HfCl4 on NH-covered TiN(111) (θ = 1 ML NH, next-layer N sites), undissociated, 1.08 molecules/nm²
functional: rev-vdW-DF2
remark: not checked against measurements; an idealized termination
electronic adsorption energy ΔE_ads, exothermic negative: -1.31 eV

SO2 precursor or gas species adsorbed on hydroxylated anatase TiO2(001), terminal OH site density 4.7/nm², undissociated, 0.78 molecules/nm²
functional: RPBE-D3//r²SCAN+rVV10
remark: not checked against measurements; the real surface's reconstruction is left out
electronic adsorption energy ΔE_ads, exothermic negative: -0.40 eV

CH3NCH2/MoSi2(10-11) (hexagonal phase, Si termination)
functional: rev-vdW-DF2
remark: this method missed its lab check
adsorbate binding energy (negative = attractive): -1.97 eV
energy of formation from CH4(g), NH3(g) and H2(g): 1.14 eV

adsorbed MoO2Br2 on Mo(110) with preadsorbed H at 5.3 atoms/nm², A = 1.12 nm²
functional: r²SCAN+rVV10//rev-vdW-DF2
remark: the same calculation in rev-vdW-DF2 missed its lab check on clean surfaces; it may split as it lands
adsorbate binding energy (negative = attractive): -5.95 eV
change in adsorption energy relative to the clean surface (positive = weaker binding): 0.10 eV

propene adsorbed on α-cristobalite SiO2(101) with 4.9 single silanols per nm², undissociated, 0.61 molecules/nm²
functional: rev-vdW-DF2//r²SCAN+rVV10
remark: the same calculation in r2SCAN+rVV10 missed its lab check
electronic adsorption energy ΔE_ads, exothermic negative: -0.41 eV

SiH2(NHtBu)2 adsorbed on fluorinated α-Al2O3(0001), with 15.3 bridging F per nm², coverage 0.73 per nm², intact
functional: r²SCAN+rVV10
remark: not checked against measurements
electronic adsorption energy ΔE_ads, exothermic negative: -0.55 eV

AlMe3 adsorbed on a free monolayer of MoS2, with one top S in 16 missing, undissociated, 0.72 molecules/nm²
functional: ωB97M-V//r²SCAN+rVV10
remark: not checked against measurements; counts from the monomer, though the vapour can be largely dimers
electronic adsorption energy ΔE_ads, exothermic negative: -0.72 eV

SiMe3(NHSiMe3) adsorbed on hydroxylated wurtzite ZnO(10-10), with 3.0 terminal OH, 3.0 bridging OH and 3.0 H2O per nm², undissociated, 0.75 molecules/nm²
functional: ωB97M-V//r²SCAN+rVV10
remark: not checked against measurements
electronic adsorption energy ΔE_ads, exothermic negative: -0.92 eV

H2S/(2×2)-O/Ru(0001) with a quarter monolayer of hcp-site O, undissociated, 0.99 molecules/nm²
functional: r²SCAN+rVV10
remark: not checked against measurements
electronic adsorption energy ΔE_ads, exothermic negative: -1.41 eV

CH3COOH(ads) on clean Cu(111), undissociated, 1.14 molecules/nm²
functional: rev-vdW-DF2
remark: the same calculation in r2SCAN+rVV10 missed its lab check
electronic adsorption energy ΔE_ads, exothermic negative: -0.49 eV

TaF5 at the mono-H-terminated Si(111) surface, one H per topmost Si, undissociated, 0.87 molecules/nm²
functional: rev-vdW-DF2//r²SCAN+rVV10
remark: not checked against measurements; counts from the monomer, though the vapour can be largely dimers
electronic adsorption energy ΔE_ads, exothermic negative: -0.40 eV

AlEt3 adsorbed on fluorinated monoclinic HfO2(001), with 7.6 bridging F per nm², coverage 0.95 per nm², intact
functional: r²SCAN+rVV10
remark: not checked against measurements; one of several forms of this termination; counts from the monomer, though the vapour can be largely dimers; the surface is metastable, as it has a lower form
electronic adsorption energy ΔE_ads, exothermic negative: -2.09 eV